crystal; system; theory; remark; offset of the highest occupied level from that of the polar Pca2_1 phase, aligned at the anions [eV]; lowest unoccupied level relative to that of the polar Pca21 phase, aligned at the anions [eV]
non-polar orthorhombic (Pbcn) HfO2 with Mg on 6.25% of the cation sites and Nb on 12.5% of the cation sites; stress-free, one quasi-random Hf26Nb4Mg2O64 cell; HSE06 on r²SCAN+rVV10 geometries; not checked against measurements; -0.43; 0.04
Sr:HfO2, monoclinic P21/c, with Sr on 3.12% of cation sites, compensating V_O on 1.56% and uncompensated V_O on 1.56% of O sites; relaxed lattice parameters and positions (zero stress), one Hf31SrO62 SQS, no configurational averaging; HSE06 on r²SCAN+rVV10 geometries; not checked against measurements; 0.81; 0.19